DFT results

r2SCAN+rVV10 predicts that a freestanding (011)-oriented HfO<sub>2</sub> thin film 8 cation layers thick, cut from the ferroelectric orthorhombic Pca2_1 phase (P ∥ c, Cl⁻(ads) on the P+ face and H⁺(ads) on the P− face, 1 of each per 37 Å² cell) (remark: not checked against measurements) has a polar displacement at the film center normalized to the bulk value (along the bulk polar direction) of 106 %, an in-plane cation–anion polar displacement magnitude δ<sub>∥</sub> at the film center of 0.216 Å and a polar displacement Δz (cation minus anion) in the central layers of the slab, toward the positive surface of 0.217 Å.

r2SCAN+rVV10 predicts that a freestanding (111)-oriented ZrO<sub>2</sub> thin film 5 cation layers thick, cut from the ferroelectric orthorhombic Pca2_1 phase (polar axis along c, 1×2 cell, OH⁻ added to the positive face and H⁺ to the negative face, 3 of each per 92 Å² cell) (remark: not checked against measurements) has a polar displacement at the film center normalized to the bulk value (along the bulk polar direction) of 126 %, an in-plane cation–anion polar displacement magnitude δ<sub>∥</sub> at the film center of 0.274 Å and a polar displacement Δz (cation minus anion) in the central layers of the slab, toward the positive surface of 0.241 Å.

r2SCAN+rVV10 predicts that a freestanding (011)-oriented Hf<sub>0.5</sub>Zr<sub>0.5</sub>O<sub>2</sub> thin film 8 cation layers thick, cut from the ferroelectric orthorhombic Pca2_1 phase (polar axis along c, alternating Hf and Zr planes, 3 H<sub>2</sub>O adsorbed per 37 Å² surface cell on each side) (remark: not checked against measurements) has a polar displacement at the film center normalized to the bulk value (along the bulk polar direction) of 67 %, an in-plane cation–anion polar displacement magnitude δ<sub>∥</sub> at the film center of 0.205 Å and a polar displacement Δz (cation minus anion) in the central layers of the slab, toward the positive surface of 0.071 Å.